MoW$_{3}$S$_{8}$ (space group Imm2, No. 44) (applied [001]–[010] shear of +1.5%) was studied in GFN1-xTB (tight binding), where its strain energy equals 0.136 meV atom⁻¹ and its tangential stress equals 0.165 GPa.